* Cd5S3Se2 (Immm), neutral S vacancy (site 2 of 2), 30-atom cell, from the pure elements: GGA-PBEsol defect formation energy 1.92 eV
* InRu2Ta (P4/mmm, #123), zinc at the indium position, 1 in every 8 substituted: r²SCAN lattice constant a 3.172 Å, lattice constant c 6.325 Å, mean distance from the doped site to its 14 nearest neighbours 2.933 Å, change in volume per atom -1.116 %
* LaSc5Zn4, (101) slab, with a thickness of about 10 Å, orientation given in the ordered crystal's own axes: vdW-DF2 work function 3.83 eV
* AlHfPd6 (P4/mmm, #123), zirconium at the hafnium position, 1 in every 4 substituted: HISS density of states within about 0.4 eV of the Fermi level 0.183 states/eV per atom
* AuBa2P (R-3m, #166), (11-20) face, 4.6 Å thick film: r²SCAN electron affinity 1.88 eV
* Mg4Au3Bi (R-3m), Pt substituting for Au (8-fold site), 8.33% Pt: HISS density of states within about 0.4 eV of the Fermi level 0.234 states/eV per atom
* Cs2TeI4 (I4/mmm), Sb substituting for Te, 1 in 4: optB88-vdW net spin moment of the cell 1 μB, largest spin moment on one atom 0.789 μB
* Al6HfMgN8 (C2/m, #12), indium at the aluminum position (site 1 of 3), 1 in every 12 substituted: HSE (remark: doubtful: it includes the strain energy of another functional's geometry) substitution energy 4.73 eV
* GeIn2MgN4 (I-42m, #121), aluminum at the magnesium position, 1 in every 5 substituted: GGA-PBEsol (remark: doubtful) substitution energy -0.11 eV
* MgSSe5Zn5 (Cm, #8), antimony at the zinc position (site 1 of 5), 1 in every 15 substituted: PET-OMat-S+D3(BJ) (machine-learned potential) substitution energy 2.67 eV
* InN3Sc2 (I4/mmm, #139): r²SCAN (remark: doubtful: two programs disagree under PBEsol) hole mass (harmonic mean over directions) 0.495 m_e
* zircon-type CrLuO4: r²SCAN energy of formation -2.80 eV/atom